Computed values

At the r2SCAN meta-GGA level, Ti at an Al site of the [1-10] Σ9 (221) symmetric tilt grain boundary in RuAl with the CsCl structure (Γ = 1/0.80 atoms/nm²) (remark: not checked against measurements; the fracture surfaces are metastable) shows a change in ideal work of separation per segregant atom, Rice-Wang thermodynamic model, segregant remaining at its as-fractured site (negative if embrittling) of 0.32 eV, a change in the Griffith work of interfacial separation due to the solute (solute left at the site where cleavage finds it) of 0.06 J/m^2 and a ΔE_seg,surf vs substitutional site in bulk RuAl, as-cleaved solute position, negative if bound of 0.38 eV. At the RPBE level, Ti-segregated Ru(0001)/TaN(0001) coincidence interface, with TaN in the WC prototype and N-terminated (solute coverage 1 atom per 1.01 nm², 16:13 coincidence cell, 13.9° rotation, TaN strained 2.2% and 2.2%) (remark: the same calculation in r2SCAN missed its lab check; an idealized interface, with no sites tried inside the TaN; the fracture surfaces are metastable) shows an effect of solute on work of separation, per solute atom, Rice-Wang (positive = cohesion-enhancing, negative = embrittling), TaN-side fracture surface carrying the solute of -0.39 eV. According to RPBE, germanium at the Σ3 (112)[1-10] symmetric tilt grain boundary in fcc rhodium (Γ = 1/0.71 atoms/nm²) (remark: only its sign in r2SCAN was checked against measurements) has a Rice-Wang change in work of separation per solute atom, solute at its most stable site on either fracture surface (negative if embrittling) of -0.90 eV. At the RPBE level, Ta at the Σ13 (320)[001] symmetric tilt grain boundary in fcc Cu (one solute atom per 0.69 nm²) (remark: only its sign in r2SCAN was checked against measurements) shows a Rice-Wang change in work of separation per solute atom, solute at its most stable site on either fracture surface (negative if embrittling) of 0.26 eV. At the GGA-PBEsol level, Ti at the Ru(0001)/β-Si3N4(0001) coincidence interface (solute coverage 1 atom per 1.58 nm², 25:3 coincidence cell, 30° rotation, Si3N4 strained 2.6% and 2.6%) (remark: the same calculation in r2SCAN missed its lab check; an idealized interface, with no sites tried inside the Si3N4; the fracture surfaces are metastable; includes a transfer of charge that parted faces wouldn't have) shows an effect of solute on work of separation, per solute atom, Rice-Wang (positive = cohesion-enhancing, negative = embrittling), Si3N4-side fracture surface carrying the solute of 1.18 eV. At the RPBE level, Ru-for-Ni substitution at the Σ7 (321)[-111] STGB of CsCl-type NiAl (Γ = 1/0.92 atoms/nm²) (remark: not checked against measurements) shows a Rice-Wang change in work of separation per solute atom, solute at its most stable site on either fracture surface (negative if embrittling) of 0.05 eV. According to RPBE, Cu at the bcc W Σ9 (114)[1-10] symmetric tilt GB (Γ = 1/0.85 atoms/nm²) (remark: only its sign in r2SCAN was checked against measurements) has a Rice-Wang change in work of separation per solute atom, solute at its most stable site on either fracture surface (negative if embrittling) of -1.17 eV. At the GGA-PBEsol level, Ta substituting for Al at the coincidence interface of RuAl(110) with O-terminated α-quartz SiO2(0001) (one solute atom per 1.26 nm², matched at 10:6 surface cells, rotated by 0°, SiO2 strained by 1.1% and -1%) (remark: the same calculation in r2SCAN missed its lab check; an idealized interface, with no sites tried inside the SiO2; the partner has distorted; the interface was relaxed in a higher electronic state; the conductor would break within itself first; the fracture surfaces are metastable; the bare oxygen-rich face may have a lower form) shows an effect of solute on work of separation, per solute atom, Rice-Wang (positive = cohesion-enhancing, negative = embrittling), RuAl-side fracture surface carrying the solute of 0.08 eV. According to RPBE, W substituted at Cu sites of the θ-CuAl2(001)/TiN(001) coincidence interface, Al-terminated on the θ-CuAl2 side (solute coverage 1 atom per 0.72 nm², 1:4 coincidence cell, 0° rotation, TiN strained 0.3% and 0.3%) (remark: the same calculation in r2SCAN missed its lab check; an idealized interface, with no sites tried inside the TiN; may depend strongly on the coverage) has an effect of solute on work of separation, per solute atom, Rice-Wang (positive = cohesion-enhancing, negative = embrittling), CuAl2-side fracture surface carrying the solute of 0.60 eV. According to RPBE, copper on Si sites in the tetragonal MoSi2(110) / N-terminated TiN(111) coincidence interface (solute coverage 1 atom per 0.71 nm², 4:9 coincidence cell, 0.1° rotation, TiN strained 0.9% and 0.6%) (remark: the same calculation in r2SCAN missed its lab check; an idealized interface, with no sites tried inside the TiN; the fracture surfaces are metastable) has an effect of solute on work of separation, per solute atom, Rice-Wang (positive = cohesion-enhancing, negative = embrittling), MoSi2-side fracture surface carrying the solute of -0.53 eV. At the r2SCAN meta-GGA level, Sn segregant at the Ti-terminated Rh(111)/TiN(111) coincidence interface (solute coverage 1 atom per 1.00 nm², 16:13 coincidence cell, 13.9° rotation, TiN strained -0.4% and -0.4%) (remark: this method missed its lab check; an idealized interface, with no sites tried inside the TiN; the conductor would break within itself first) shows an effect of solute on work of separation, per solute atom, Rice-Wang (positive = cohesion-enhancing, negative = embrittling), Rh-side fracture surface carrying the solute of -1.24 eV and an areal change in interface separation energy caused by the solute, solute left on the Rh surface of -0.20 J/m^2. According to RPBE, Ta substituting for Si at the Σ5 (310)[001] symmetric tilt grain boundary in fluorite CoSi2 (one solute atom per 0.89 nm²) (remark: not checked against measurements; the fracture surfaces are metastable; the host has moments that may be an artifact) has a change in ideal work of separation per segregant atom, Rice-Wang thermodynamic model, segregant remaining at its as-fractured site (negative if embrittling) of 0.87 eV. At the GGA-PBEsol level, indium segregated at the Cu(111)∥C-terminated 3C-SiC(-1-1-1) coincidence interface (solute coverage 1 atom per 0.72 nm², 13:9 coincidence cell, 13.9° rotation, SiC strained -1.4% and -1.4%) (remark: the same calculation in r2SCAN missed its lab check; an idealized interface, with no sites tried inside the SiC) shows an effect of solute on work of separation, per solute atom, Rice-Wang (positive = cohesion-enhancing, negative = embrittling), Cu-side fracture surface carrying the solute of -1.12 eV. According to RPBE, Zn substituting for Ti at the (113) twin boundary in C54 TiSi2 (one solute atom per 0.72 nm², with a the shortest axis and c the longest) (remark: not checked against measurements; the fracture surfaces are metastable) has a Rice-Wang change in work of separation per solute atom, solute at its most stable site on either fracture surface (negative if embrittling) of -1.01 eV. According to GGA-PBEsol, F interstitial segregant at the (114)[1-10] symmetrical tilt grain boundary in C11b-type WSi2 (Γ = 1/0.82 atoms/nm²) (remark: not checked against measurements; on the faces it's nearly two separate defects) has a change in ideal work of separation per segregant atom, Rice-Wang thermodynamic model, segregant remaining at its as-fractured site (negative if embrittling) of -3.47 eV. According to GGA-PBEsol, Ar at the coincidence interface of Mo(110) with TiN(001) (one solute atom per 0.84 nm², matched at 12:10 surface cells, rotated by 26.2°, TiN strained by -1.9% and -4.1%) (remark: the same calculation in r2SCAN missed its lab check; an idealized interface, with no sites tried inside the TiN; the fracture surfaces are metastable) has an effect of solute on work of separation, per solute atom, Rice-Wang (positive = cohesion-enhancing, negative = embrittling), Mo-side fracture surface carrying the solute of -4.91 eV. At the r2SCAN meta-GGA level, interfacial V in the Ru(0001)/Ti-TiN(111) coincidence interface (Ti-terminated TiN) (solute coverage 1 atom per 1.01 nm², 16:13 coincidence cell, 13.9° rotation, TiN strained 0.3% and 0.3%) (remark: this method missed its lab check; an idealized interface, with no sites tried inside the TiN; the conductor would break within itself first) shows an effect of solute on work of separation, per solute atom, Rice-Wang (positive = cohesion-enhancing, negative = embrittling), Ru-side fracture surface carrying the solute of -0.46 eV and an areal change in interface separation energy caused by the solute, solute left on the Ru surface of -0.07 J/m^2. At the RPBE level, Ta substituting for Al at the Σ5 (310)[001] symmetric tilt grain boundary in θ-CuAl2 (one solute atom per 0.91 nm²) (remark: not checked against measurements) shows a change in ideal work of separation per segregant atom, Rice-Wang thermodynamic model, segregant remaining at its as-fractured site (negative if embrittling) of 0.50 eV. According to RPBE, Zn replacing Si at the (011) twin boundary in NiSi with the MnP structure (Γ = 1/0.66 atoms/nm²) (remark: not checked against measurements) has a Rice-Wang change in work of separation per solute atom, solute at its most stable site on either fracture surface (negative if embrittling) of -0.49 eV. According to r2SCAN meta-GGA, Al segregant at the coincidence interface between Ir(111) and β-Si3N4(0001) (solute coverage 1 atom per 1.60 nm², 25:3 coincidence cell, 30° rotation, Si3N4 strained 3.2% and 3.2%) (remark: this method missed its lab check; an idealized interface, with no sites tried inside the Si3N4; the fracture surfaces are metastable; includes a transfer of charge that parted faces wouldn't have) has an effect of solute on work of separation, per solute atom, Rice-Wang (positive = cohesion-enhancing, negative = embrittling), Si3N4-side fracture surface carrying the solute of 1.09 eV and a W_sep(segregated) − W_sep(clean) per unit area, solute on the Si3N4 fracture surface of 0.11 J/m^2. At the r2SCAN meta-GGA level, Ta at the Σ5 (001) twist grain boundary in fcc Ir (one solute atom per 0.74 nm²) (remark: only its sign was checked against measurements) shows a Rice-Wang change in work of separation per solute atom, solute at its most stable site on either fracture surface (negative if embrittling) of -0.14 eV and a change in work of separation per unit area (solute at its most stable site on either fracture surface) of -0.03 J/m^2. According to RPBE, C segregant at the O-terminated Mo(110)/SiO2(0001) coincidence interface (SiO2 as α-quartz) (solute coverage 1 atom per 1.19 nm², 17:6 coincidence cell, 4.7° rotation, SiO2 strained -0.9% and -4.3%) (remark: the same calculation in r2SCAN missed its lab check; an idealized interface, with no sites tried inside the SiO2; the partner has distorted; the conductor would break within itself first; the fracture surfaces are metastable; the bare oxygen-rich face may have a lower form) has an effect of solute on work of separation, per solute atom, Rice-Wang (positive = cohesion-enhancing, negative = embrittling), Mo-side fracture surface carrying the solute of -0.43 eV. According to RPBE, fluorine segregated at the Ru(0001)∥Si-terminated 3C-SiC(111) coincidence interface (solute coverage 1 atom per 0.76 nm², 4:3 coincidence cell, 30° rotation, SiC strained 1.4% and 1.4%) (remark: the same calculation in r2SCAN missed its lab check; an idealized interface, with no sites tried inside the SiC) has an effect of solute on work of separation, per solute atom, Rice-Wang (positive = cohesion-enhancing, negative = embrittling), Ru-side fracture surface carrying the solute of -2.05 eV. According to r2SCAN meta-GGA, In at the Σ13 (31-40) symmetric tilt grain boundary about [0001] in hcp Ru (Γ = 1/0.83 atoms/nm²) (remark: only its sign was checked against measurements; the host has moments that may be an artifact) has a Rice-Wang change in work of separation per solute atom, solute at its most stable site on either fracture surface (negative if embrittling) of -1.54 eV and a change in work of separation per unit area (solute at its most stable site on either fracture surface) of -0.30 J/m^2.